DFT results

Formula  Symmetry  Functional  Remark  Result
Zr(0001) (P63/mmc) on CuAlSe2(101) (I-42d)  -  r2SCAN+rVV10 with HSE06 band edges  this method failed a lab check: a barrier's change between two metals on one substrate  electron barrier 0.618 eV; hole barrier 1.69 eV
C2/c ZnSiO3(110) on R-3m AgScO2(11-20)  -  r2SCAN+rVV10 with HSE06 band edges  -  valence offset (film less substrate) -2.47 eV; conduction offset (film less substrate) -0.446 eV
SrSe(100) (Fm-3m)/La2O3(110) (Ia-3) stack  -  r2SCAN+rVV10 with HSE06 band edges  -  valence offset (film less substrate) 1.38 eV; conduction offset (film less substrate) -0.594 eV
PdCoO2(0001) (R-3m) deposited on Ta2N(11-2-1) (P-31m), coincidence cell 2  -  r2SCAN+rVV10  -  work of separation 5.46 J/m²; shortest distance across 2.47 Å; contact potential 0.210 eV
Ga2NV6  I4/mmm, No. 139  r2SCAN meta-GGA  -  shear modulus 82 GPa; Young's modulus 212 GPa
Sc2O3(110) (Ia-3)/CrSBr(001) (Pmmn) stack  -  r2SCAN+rVV10 with HSE06 band edges  -  valence offset (film less substrate) 0.293 eV; conduction offset (film less substrate) 4.25 eV
YMg(110) (Pm-3m) on CaF2(110) (Fm-3m)  -  r2SCAN+rVV10 with HSE06 band edges  this method failed a lab check: a barrier's change between two metals on one substrate  electron barrier 1.54 eV; hole barrier 7.95 eV
PtTe2(0001) (P-3m1) deposited on CuNbO3(110) (C2/m)  -  r2SCAN+rVV10  this method failed a lab check: work of separation  work of separation 0.409 J/m²
Cu(111) bonded to Mo2N(001) (anti-anatase structure)  -  r2SCAN+rVV10  -  work of separation 3.00 J/m²; work of adhesion (at most twice the metal's surface energy) 3.00 J/m²; contact angle 51.7 degrees; spacing 2.26 Å
AlGaMgTe4  I-4, No. 82  r2SCAN meta-GGA  -  volume 33 Å³/atom
YbPd(110) (Pm-3m) deposited on AlF3(10-14) (R-3c)  -  r2SCAN+rVV10  -  shortest distance across 2.25 Å; interface dipole -3.53 eV
Mo3Ge(100) (Pm-3n) deposited on GdSb(100) (Fm-3m)  -  r2SCAN+rVV10  -  work of separation 2.00 J/m²; shortest distance across 2.61 Å; contact potential -0.0325 eV